r²SCAN+U run on VTiO₃ (R3c) finished: B0 = 195 GPa
DFT (r2SCAN) run on Al₂YGdO₆ (Pmn2₁) finished: B0 = 207 GPa
DFT (r2SCAN) run on Ba3Sr3RhSb2 (P-62m) finished: B0 = 29 GPa
DFT (r2SCAN) run on BeSi4O9 (Aem2) finished: B0 = 57 GPa
r²SCAN+rVV10 run on In4AsP3 (Pmn21) finished: B0 = 68 GPa
DFT-PBEsol run on NbTa₂B₆ (P6/mmm) finished: B0 = 314 GPa
r²SCAN+rVV10 run on RhGaSe₃ (R3m) finished: B0 = 48 GPa
DFT (r2SCAN) run on Pt5Ag4B (P31m) finished: B0 = 180 GPa
r²SCAN+rVV10 run on Sc₆K₂Te₉ (P6̄2m) finished: B0 = 34 GPa
r²SCAN+U run on Aurivillius-phase Ti₄Bi₄BaO₁₅ (Cmc2₁) finished: B0 = 81 GPa
DFT (r2SCAN) run on Y₂SiO₄S (Pbcm) finished: B0 = 98 GPa
r²SCAN+rVV10 run on CaAuAlF10 (P3) finished: B0 = 7 GPa
r²SCAN+U run on TaFeBa₂O₆ (P4/mmm) finished: B0 = 162 GPa
DFT (r2SCAN) run on Mg2Nb5Ir5Zn3Sb2 (Imm2) finished: B0 = 177 GPa
DFT (r2SCAN) run on Ti₄Ga₂NaKO₁₂ (P2₁/m) finished: B0 = 75 GPa
r²SCAN+U run on BaPb2F6 (Immm) finished: B0 = 71 GPa
r²SCAN+U run on NiTi11O24 (C2/m) finished: B0 = 229 GPa
DFT-PBEsol run on RhLaO₃ (Pnma) finished: B0 = 195 GPa
DFT (r2SCAN) run on CrAl₇O₁₂ (R3̄) finished: B0 = 254 GPa
DFT (r2SCAN) run on Mg3Ga8Al2Sn3P16 (P23) finished: B0 = 77 GPa
DFT (r2SCAN) run on Cu₇Ni₅ (Cmmm) finished: B0 = 187 GPa
r²SCAN+rVV10 run on Nb₂TaRbO₈ (Cmcm) finished: B0 = 74 GPa
DFT (r2SCAN) run on Cu₆Ca₂P₅ (I4/mmm) finished: B0 = 106 GPa
r²SCAN+rVV10 run on Zr₂Rb₃I₇ (P1̄) finished: B0 = 17 GPa